With v2-sregTM, we obtain for Ag (-0.8% uniaxial strain along [111]) a resistivity–mean free path product in the basal plane of 8.604 10⁻¹⁶ Ω m² and a ρ_0λ along c of 8.488 10⁻¹⁶ Ω m².